DFT results

We ran r2SCAN meta-GGA on LiH3As2O7 [C2/m] and found that its vibrational contribution to the free energy at 50 K is 133 meV atom⁻¹, its vibrational contribution to the free energy at 100 K is 132 meV atom⁻¹, its vibrational contribution to the free energy at 200 K is 126 meV atom⁻¹, its vibrational contribution to the free energy at 298 K is 114 meV atom⁻¹, its vibrational contribution to the free energy at 600 K is 51 meV atom⁻¹ and its vibrational contribution to the free energy at 1000 K is -82 meV atom⁻¹.
When electrons in double perovskite Sr₂CaUO₆ is calculated with HSE06 + SOC (remark: The electrons are so heavy that they may hop rather than move in bands, which the calculation assumes), the thermoelectric power (TEP) at 900 K with doping of 1e+18 per cubic centimetre is -812 μV/K, the thermoelectric power (TEP) at 900 K with doping of 1e+19 per cubic centimetre is -614 μV/K, the thermoelectric power (TEP) at 900 K with doping of 1e+20 per cubic centimetre is -416 μV/K and the thermoelectric power (TEP) at 900 K with doping of 1e+21 per cubic centimetre is -211 μV/K.
When holes in In₃AlO₆ [R3̄, No. 148] is calculated with HSE06 + SOC, the thermoelectric power (TEP) at 600 K with doping of 1e+18 per cubic centimetre is 813 μV/K, the thermoelectric power (TEP) at 600 K with doping of 1e+19 per cubic centimetre is 614 μV/K, the thermoelectric power (TEP) at 600 K with doping of 1e+20 per cubic centimetre is 416 μV/K and the thermoelectric power (TEP) at 600 K with doping of 1e+21 per cubic centimetre is 217 μV/K.
When electrons in Ca(AsF6)2 [P-4m2] is calculated with HSE06 + SOC, the thermoelectric power (TEP) at 600 K with doping of 1e+18 per cubic centimetre is -552 μV/K, the thermoelectric power (TEP) at 600 K with doping of 1e+19 per cubic centimetre is -356 μV/K, the thermoelectric power (TEP) at 600 K with doping of 1e+20 per cubic centimetre is -171 μV/K and the thermoelectric power (TEP) at 600 K with doping of 1e+21 per cubic centimetre is -46 μV/K.
We ran r2SCAN meta-GGA on CaAu [Cmcm, No. 63] and found that its temperature coefficient of resistivity at room temperature is 0.35 % per K, its ρ(77 K) is 3.1 μΩ-cm, its electrical resistivity ρ at room temperature of a 8 nm wire oriented along the most favourable of the three axes is 18 μΩ-cm, its current-weighted electron mean free path at room temperature is 11 nm, its Drude lifetime τ_D at room temperature is 14 fs and its electronic contribution to the thermal conductivity at room temperature (Wiedemann–Franz law) is 49 W m-1 K-1.
When GaVO4 [C2/m] is calculated with r2SCAN meta-GGA, the dν/dP of the highest-wavenumber mode is 3.2 cm-1/GPa, the −d ln ω_max/d ln V is 0.50 and the incompressibility is 151 GPa.
We ran HSE06 + SOC on holes in La₂SnO₅ [Pnma, No. 62] (remark: The holes are so heavy that they may hop rather than move in bands, which the calculation assumes) and found that its thermoelectric power (TEP) at room temperature with doping of 1e+18 per cubic centimetre is 748 μV/K, its thermoelectric power (TEP) at room temperature with doping of 1e+19 per cubic centimetre is 550 μV/K, its thermoelectric power (TEP) at room temperature with doping of 1e+20 per cubic centimetre is 351 μV/K and its thermoelectric power (TEP) at room temperature with doping of 1e+21 per cubic centimetre is 150 μV/K.
We ran r2SCAN meta-GGA on CaPdCd [Pnma, No. 62] and found that its phonon energy at 50% accumulation of the 77 K electrical resistivity is 9.2 meV.
We ran r²SCAN+rVV10 and r²SCAN on HgCd₃Te₄ [P4̄m2, No. 115] and found that its single-crystal elastic constant C11 is 65.1 GPa, its single-crystal elastic constant C12 is 26.1 GPa, its single-crystal elastic constant C13 is 37.7 GPa, its single-crystal elastic constant C33 is 53.1 GPa, its single-crystal elastic constant C44 is 19.4 GPa and its single-crystal elastic constant C66 is 7.8 GPa.
When chalcopyrite BeSnAs₂ is calculated with r²SCAN + SOC (remark: The undoped crystal's own electrons and holes change the coefficient by 10 μV/K or more up to 10¹⁸ per cm³ at 900 K, and the second set's often at heavier doping and lower temperature too. Those values hang on the gap, and on giving electrons and holes the same relaxation time. r2SCAN usually makes a gap too narrow. HSE06 gives these bands a gap of 1.22 eV), the thermopower S (undoped, T = 600 K) is -41 μV/K and the thermopower S (undoped, T = 900 K) is -27 μV/K.
We ran r2SCAN meta-GGA on LaAuO₃ [Pbcm, No. 57] (at 600 K) and found that its lattice thermal conductivity along the a axis is 3.1 W m-1 K-1, its κ_L,b is 3.4 W m-1 K-1 and its κ_L along c is 5.7 W m-1 K-1.
We ran r2SCAN meta-GGA on Ti2NbC [C2/m] and found that its unscreened plasma frequency is 4.2 eV, its Fermi velocity v_F (rms) is 0.35 ×10⁶ m/s, its spin-summed density of states at the Fermi energy is 0.79 per eV per atom, its λ_e-ph is 0.66, its electron–phonon transport coupling constant λ_tr is 0.76 and its phonon energy ħω where cumulative λ_tr(ω) reaches λ_tr/2 is 15 meV.
We ran r²SCAN + SOC on Cd₂GeSiP₄ [I4̄, No. 82] and found that its thermopower S (undoped, T = 900 K) is -186 μV/K.
When holes in SiTe2 [I-42d] is calculated with r²SCAN + SOC (remark: The undoped crystal's own electrons and holes change the coefficient by 10 μV/K or more up to 10¹⁸ per cm³ at 900 K, and the second set's often at heavier doping and lower temperature too. Those values hang on the gap, and on giving electrons and holes the same relaxation time. r2SCAN usually makes a gap too narrow. HSE06 gives these bands a gap of 1.35 eV), the thermoelectric power (TEP) at 600 K with doping of 1e+18 per cubic centimetre is 533 μV/K, the thermoelectric power (TEP) at 600 K with doping of 1e+19 per cubic centimetre is 339 μV/K, the thermoelectric power (TEP) at 600 K with doping of 1e+20 per cubic centimetre is 178 μV/K and the thermoelectric power (TEP) at 600 K with doping of 1e+21 per cubic centimetre is 102 μV/K.
We ran r²SCAN + SOC on In₃AlF₆ [Fmmm, No. 69] (remark: The undoped crystal's own electrons and holes change the coefficient by 10 μV/K or more up to 10¹⁸ per cm³ at 900 K, and the second set's often at heavier doping and lower temperature too. Those values hang on the gap, and on giving electrons and holes the same relaxation time. r2SCAN usually makes a gap too narrow. HSE06 gives these bands a gap of 1.75 eV) and found that its intrinsic carrier density at 600 K is 6.3e+14 cm^-3 and its intrinsic carrier density at 900 K is 7.5e+16 cm^-3.
We ran r2SCAN meta-GGA on Mg2GaSbO6 [R3] and found that its root-mean-square displacement of magnesium along the c axis at 298 K is 0.073 angstrom, its Mg RMS displacement ⊥ c at 298 K is 0.067 angstrom, its root-mean-square displacement of gallium along the c axis at 298 K is 0.064 angstrom, its Ga RMS displacement ⊥ c at 298 K is 0.060 angstrom, its root-mean-square displacement of antimony along the c axis at 298 K is 0.051 angstrom and its Sb RMS displacement ⊥ c at 298 K is 0.050 angstrom.
We ran r2SCAN meta-GGA on CaIn2O4 [Fd-3m] (at 300 K) and found that its third-order force as a percentage of the second-order force for classical thermal displacements is 17, its four-phonon share of heat-carrying phonon scattering in per cent is 4 and its tunnelling contribution as a percentage of thermal conductivity is 4.
When SrTm₂O₄ [Pnma, No. 62] (at 300 K) is calculated with r2SCAN meta-GGA, the frequency at which the normalised accumulated lattice thermal conductivity reaches 50% is 63 1/cm and the frequency at which the normalised accumulated lattice thermal conductivity reaches 90% is 149 1/cm.
We ran r²SCAN + SOC on holes in Ca₆PtO₈ [Fm3̄m, No. 225] and found that its maximum power factor divided by relaxation time at room temperature is 12 ×10¹⁰ W/(m K² s), its maximum power factor divided by relaxation time at 600 K is 13 ×10¹⁰ W/(m K² s) and its maximum power factor divided by relaxation time at 900 K is 11 ×10¹⁰ W/(m K² s).
We ran r²SCAN+rVV10 on Sr3AsP [P21/c] and found that its Sr phonon band center is 108 1/cm, its As phonon band center is 123 1/cm and its P phonon band center is 204 1/cm.
When YCu₂InO₄ [P3̄m1, No. 164] is calculated with r²SCAN + SOC (remark: The undoped crystal's own electrons and holes change the coefficient by 10 μV/K or more up to 10¹⁸ per cm³ at 600 K and up to 10¹⁹ at 900 K, and the second set's often at heavier doping and lower temperature too. Those values, of which some even have their sign reversed, hang on the gap, and on giving electrons and holes the same relaxation time. r2SCAN usually makes a gap too narrow. HSE06 gives these bands a gap of 1.89 eV), the thermopower S (undoped, T = 600 K) is -484 μV/K and the thermopower S (undoped, T = 900 K) is -315 μV/K.
Measurements on InPO4 (Cmcm) find a refractive index of 1.618 (orthorhombic, middle principal value). We ran HSE06 hybrid DFT on CrVO4-type InPO₄ and found that its ε_inf is 2.95, its refractive index is 1.72, its double refraction is 0.019, its optical reflectivity at photon energies below E_g is 0.070 and its electronic contribution to the polarizability is 6.85 Å³ per formula unit.
When holes in Ca₂ZnSb₂ [Cmc2₁, No. 36] is calculated with r²SCAN + SOC (remark: The undoped crystal's own electrons and holes change the coefficient by 10 μV/K or more up to 10¹⁸ per cm³ at 600 K and up to 10¹⁹ at 900 K, and the second set's often at heavier doping and lower temperature too. Those values, of which some even have their sign reversed, hang on the gap, and on giving electrons and holes the same relaxation time. r2SCAN usually makes a gap too narrow. HSE06 gives these bands a gap of 0.49 eV), the thermoelectric power (TEP) at 600 K with doping of 1e+18 per cubic centimetre is 166 μV/K, the thermoelectric power (TEP) at 600 K with doping of 1e+19 per cubic centimetre is 271 μV/K and the thermoelectric power (TEP) at 600 K with doping of 1e+20 per cubic centimetre is 127 μV/K.
When GaAlCrF₆ [C2, No. 5] is calculated with r²SCAN+U and HSE06, the ε_inf is 2.30, the ionic permittivity is 9.55, the refractive index is 1.52, the double refraction is 0.013, the optical reflectivity at photon energies below E_g is 0.042 and the electronic contribution to the polarizability is 9.73 Å³ per formula unit.